First-principles data

When CsKMg2F6 in Fm-3m (gap: HSE06, wavelength: 589, thickness: 500) is calculated with DFT-r2SCAN, the calculated Kane parameter Ep for the transition across the lowest direct bandgap is 5.57 eV.